With DFT-HSE06, we obtain for CuMnSb2Se5 [Cmc2_1] a computed bandgap of 0.00 eV. Calculations on Rb4CmF10 [P-1] with DFT-HSE06 yield a computed bandgap of 1.23 eV. With DFT-HSE06, we obtain for AgInGeS4 [I-4] a computed bandgap of 2.60 eV. With DFT-HSE06, we obtain for SmTiO3Cl [C2/m] (remark: 4f levels left out) a computed bandgap of 4.98 eV. Calculations on Pd2ZrSb [P6_3/mmc] with DFT-r2SCAN yield a computed bandgap of 0.00 eV. Calculations on RhPd2PtSn2 [Pmc2_1] with DFT-r2SCAN yield a computed bandgap of 0.00 eV. Calculations on YAg6O8Cl [Fm-3m] with DFT-HSE06 yield a computed bandgap of 0.00 eV. Calculations on Tl2AuCl4 [P4/mmm] with r²SCAN+rVV10 yield a computed bandgap of 0.78 eV. With DFT-HSE06, we obtain for V4O3F9 [P1] a computed bandgap of 2.83 eV. With DFT-HSE06, we obtain for Rb2SrZn2S4 [C2/m] a computed bandgap of 3.29 eV. With DFT-HSE06, we obtain for C2H8N8O6 [P-1] a computed bandgap of 2.63 eV. Calculations on BaInBi [Pnma] with r²SCAN+rVV10 yield a computed bandgap of 0.25 eV.